DFT results

[RPBE//r2SCAN+rVV10] amorphous Si₃N₄ with F and NH surface densities of 4.3 and 4.3 nm⁻², respectively, etch step (*N)2SiF2 + HF(g) + HF(g) → (*N)SiF3 + *NH + HF(g) (HF breaking the Si-N back bond, with a second HF as the proton's relay; once the site has reacted with 1 HF), fourfold-coordinated Si, initially 1.58/1.58 Å from its F neighbors and 1.72/1.74 Å from its N neighbors, 1.72 Å bond dissociates, 1.16 nm² simulation cell (remark: not checked against measurements; one patch of a glass that a learned potential made; one site of one small amorphous model; the surface is metastable, as it has a lower form): combined adsorption energy E_ads of both molecules in the pre-reaction complex (negative if favourable) = -0.37 eV, net energy change from separated reactants to separated products at the best site located = -1.19 eV
[HSE06-D3(BJ)//r2SCAN+rVV10] one-OH-one-H-per-dimer Si(100)-(2×1) with all OH on the same side of the row, etch step (*Si)2(*SiH)Si(OH) + H2O(g) + H2O(g) → (*Si)(*SiH)Si(OH)2 + *SiH + H2O(g) (H2O breaking the Si-Si back bond, with a second H2O as the proton's relay), 1.18 nm² surface cell (remark: not checked against measurements): combined adsorption energy of the two reactant molecules before reaction (negative = exothermic) = -1.29 eV, energy change of reaction, separated reactants to products after desorption = -0.26 eV, minimum ΔE_rxn over the sites sampled (separated reactants → separated products) = -0.40 eV, energy of reaction from the isolated reactants to the adsorbed products, without desorption = -0.76 eV
[HSE06-D3(BJ)//r2SCAN+rVV10 with a ωB97M-V cluster correction] amorphous SiO2 with 4.1 Si-CH3 per nm², etch step (*O)3Si(CH3) + HF(g) + NH3(g) → (*O)2SiF(CH3) + *OH + NH3(g) (HF breaking the Si-O back bond, with NH3 as the proton's relay), at the Si that starts bonded to O at 1.62, O at 1.64, O at 1.67 and C at 1.85 Å, whose 1.62 Å bond breaks, 1.45 nm² cell (remark: not checked against measurements; one patch of a glass that a learned potential made; one site of one small amorphous model): combined adsorption energy E_ads of both molecules in the pre-reaction complex (negative if favourable) = -1.02 eV